DFT results

Substitutional La on the B site in zinc-blende BP was studied in DD-RSH-CAM (remark: not converged with the cell's size), where its zero-phonon energy for electron capture at a centre of charge +1 equals 1.41 eV.
Within DD-RSH-CAM, a Cl substitutional in C [Fd-3m, No. 227] is found to have a zero-phonon energy for electron capture at a centre of charge +1 of 2.82 eV, a relaxation energy E_rel (electron capture, initial charge +1) of 0.69 eV, an average phonon energy ⟨ħω⟩ for electron trapping at a defect of charge +1 of 74 meV, a lower bound on the Huang–Rhys factor S for electron capture in charge state +1 of 9.4, a classical barrier for nonradiative electron capture in the +1 charge state of 1.63 eV and a PL peak position for radiative electron capture by the +1 charge state of 2.12 eV.
Substitutional Cl on the F site in rutile F2Mg [P4_2/mnm, No. 136] was studied in hybrid DFT (HSE06), where its zero-phonon energy for electron capture at a centre of charge +1 equals 8.01 eV, its relaxation energy E_rel (electron capture, initial charge +1) equals 1.44 eV, its average phonon energy ⟨ħω⟩ for electron trapping at a defect of charge +1 equals 57 meV, its lower bound on the Huang–Rhys factor S for electron capture in charge state +1 equals 25.5, its classical barrier for nonradiative electron capture in the +1 charge state equals 7.48 eV and its PL peak position for radiative electron capture by the +1 charge state equals 6.57 eV.
Interstitial Na in Al7BN8 [Cm] (an ordered alloy) was studied in r²SCAN with HSE06 band edges (remark: a lower state may be missing; the carriers may be the host's own), where its zero-phonon line for hole capture in charge state 0 equals 4.24 eV, its E_rel (h⁺ capture at q = 0) equals 1.85 eV and its luminescence band width at 300 K for capture of a hole by the defect with charge 0 equals 0.91 eV.
The Ta interstitial in tetragonal O3PbTi was studied in DD-RSH-CAM (remark: a lower state may be missing; a less sure level; an unsure finite-size correction; the guest may have taken a host atom's site; this method missed its lab check on levels), where its zero-phonon line for hole capture in charge state +4 equals 2.01 eV, its E_rel (h⁺ capture at q = +4) equals 1.04 eV, its average phonon energy ⟨ħω⟩ for hole trapping at a defect of charge +4 equals 68 meV, its lower-bound estimate of the Huang–Rhys parameter S for hole trapping in charge state +4 equals 15.2, its classical barrier height E_b for nonradiative h⁺ capture at q = +4 equals 0.23 eV and its PL peak position for radiative hole capture by the +4 charge state equals 0.97 eV.
Substitutional As on the O site in baddeleyite-type HfO2 (at the 4e position, surrounded by 3 hafnium and 1 oxygen atoms averaging 2.19 Å away) was studied in r²SCAN with HSE06 band edges (remark: this method missed its lab check on levels), where its zero-phonon line for hole capture in charge state -1 equals 3.44 eV, its E_rel (h⁺ capture at q = -1) equals 0.99 eV, its average phonon energy ⟨ħω⟩ for hole trapping at a defect of charge -1 equals 54 meV, its lower-bound estimate of the Huang–Rhys parameter S for hole trapping in charge state -1 equals 18.4, its classical barrier height E_b for nonradiative h⁺ capture at q = -1 equals 1.51 eV and its luminescence band width at 300 K for capture of a hole by the defect with charge -1 equals 0.62 eV.
Interstitial Al in ferroelectric LiNbO3 [R3c] was studied in DD-RSH-CAM (remark: a lower state may be missing; the guest may have taken a host atom's site; this method missed its lab check on levels), where its zero-phonon line for hole capture in charge state +2 equals 5.01 eV, its E_rel (h⁺ capture at q = +2) equals 0.82 eV, its average phonon energy ⟨ħω⟩ for hole trapping at a defect of charge +2 equals 93 meV, its lower-bound estimate of the Huang–Rhys parameter S for hole trapping in charge state +2 equals 8.9, its classical barrier height E_b for nonradiative h⁺ capture at q = +2 equals 5.33 eV and its PL peak position for radiative hole capture by the +2 charge state equals 4.19 eV.
Within DD-RSH-CAM, the Na interstitial in h-BN (remark: a lower state may be missing; this method missed its lab check on levels) is found to have a zero-phonon line for hole capture in charge state 0 of 6.08 eV, an E_rel (h⁺ capture at q = 0) of 0.92 eV, an average phonon energy ⟨ħω⟩ for hole trapping at a defect of charge 0 of 104 meV, a lower-bound estimate of the Huang–Rhys parameter S for hole trapping in charge state 0 of 8.8, a classical barrier height E_b for nonradiative h⁺ capture at q = 0 of 7.25 eV and a PL peak position for radiative hole capture by the 0 charge state of 5.16 eV.
Substitutional Hf on the Pb site in O6Pb2TiZr [R3m, No. 160] (lattice site of multiplicity 3 and Wyckoff letter a, bonded to 9 O, bond lengths averaging 2.77 Å) was studied in DD-RSH-CAM (remark: a lower state may be missing), where its zero-phonon line for hole capture in charge state +1 equals 3.06 eV, its E_rel (h⁺ capture at q = +1) equals 1.19 eV, its average phonon energy ⟨ħω⟩ for hole trapping at a defect of charge +1 equals 77 meV, its lower-bound estimate of the Huang–Rhys parameter S for hole trapping in charge state +1 equals 15.4, its classical barrier height E_b for nonradiative h⁺ capture at q = +1 equals 0.74 eV and its PL peak position for radiative hole capture by the +1 charge state equals 1.87 eV.
Substitutional Cr on the Mo site in 3R-MoS2 was studied in DD-RSH-CAM (remark: this method missed its lab check on levels), where its zero-phonon energy for electron capture at a centre of charge 0 equals 0.70 eV, its relaxation energy E_rel (electron capture, initial charge 0) equals 0.11 eV, its average phonon energy ⟨ħω⟩ for electron trapping at a defect of charge 0 equals 26 meV, its lower bound on the Huang–Rhys factor S for electron capture in charge state 0 equals 4.2, its classical barrier for nonradiative electron capture in the 0 charge state equals 0.78 eV and its PL peak position for radiative electron capture by the 0 charge state equals 0.59 eV.
Within r²SCAN with HSE06 band edges, Sb on Sc's site in ScAl7N8 [Cm] (an ordered alloy) (remark: a charge may not be stable) is found to have a zero-phonon line for hole capture in charge state +1 of 3.42 eV, an E_rel (h⁺ capture at q = +1) of 1.03 eV, an average phonon energy ⟨ħω⟩ for hole trapping at a defect of charge +1 of 74 meV, a lower-bound estimate of the Huang–Rhys parameter S for hole trapping in charge state +1 of 13.9, a classical barrier height E_b for nonradiative h⁺ capture at q = +1 of 1.40 eV and a luminescence band width at 300 K for capture of a hole by the defect with charge +1 of 0.69 eV.
Sb on S's site in zinc-blende ZnS [F-43m] was studied in DD-RSH-CAM (remark: this method missed its lab check on levels), where its zero-phonon energy for electron capture at a centre of charge 0 equals 2.10 eV, its relaxation energy E_rel (electron capture, initial charge 0) equals 0.47 eV, its average phonon energy ⟨ħω⟩ for electron trapping at a defect of charge 0 equals 30 meV, its lower bound on the Huang–Rhys factor S for electron capture in charge state 0 equals 15.6, its classical barrier for nonradiative electron capture in the 0 charge state equals 1.45 eV and its PL peak position for radiative electron capture by the 0 charge state equals 1.64 eV.
Within DD-RSH-CAM, substitutional Cr on the Ga site in monoclinic Ga2O3 (at the 4i position with 6 O nearest neighbours at 2.00 Å on average) (remark: a charge may not be stable; this method missed its lab check on levels) is found to have a zero-phonon energy for electron capture at a centre of charge +1 of 4.29 eV, a relaxation energy E_rel (electron capture, initial charge +1) of 1.15 eV, an average phonon energy ⟨ħω⟩ for electron trapping at a defect of charge +1 of 90 meV, a lower bound on the Huang–Rhys factor S for electron capture in charge state +1 of 12.8, a classical barrier for nonradiative electron capture in the +1 charge state of 2.16 eV and a PL peak position for radiative electron capture by the +1 charge state of 3.14 eV.
Within r²SCAN with HSE06 band edges, the N interstitial in anatase O2Ti [I4_1/amd, No. 141] (remark: a lower state may be missing) is found to have a zero-phonon line for hole capture in charge state -1 of 2.01 eV, an E_rel (h⁺ capture at q = -1) of 1.11 eV, an average phonon energy ⟨ħω⟩ for hole trapping at a defect of charge -1 of 56 meV, a lower-bound estimate of the Huang–Rhys parameter S for hole trapping in charge state -1 of 19.7, a classical barrier height E_b for nonradiative h⁺ capture at q = -1 of 0.18 eV and a luminescence band width at 300 K for capture of a hole by the defect with charge -1 of 0.66 eV.
The Si interstitial in AlAs4In3 [P-43m, No. 215] (chemically ordered alloy) was studied in r²SCAN+rVV10 with HSE06 band edges (remark: a lower state may be missing; the guest may have taken a host atom's site; an unsure finite-size correction), where its zero-phonon energy for electron capture at a centre of charge +4 equals 0.59 eV, its relaxation energy E_rel (electron capture, initial charge +4) equals 0.04 eV and its luminescence band width at 300 K for capture of an electron by the defect with charge +4 equals 0.11 eV.
Substitutional Rh on the Ta site in B-O5Ta2 [C2/c, No. 15] was studied in r²SCAN with HSE06 band edges, where its zero-phonon energy for electron capture at a centre of charge -1 equals 2.58 eV, its relaxation energy E_rel (electron capture, initial charge -1) equals 0.70 eV, its average phonon energy ⟨ħω⟩ for electron trapping at a defect of charge -1 equals 85 meV, its lower bound on the Huang–Rhys factor S for electron capture in charge state -1 equals 8.2, its classical barrier for nonradiative electron capture in the -1 charge state equals 1.27 eV and its luminescence band width at 300 K for capture of an electron by the defect with charge -1 equals 0.59 eV.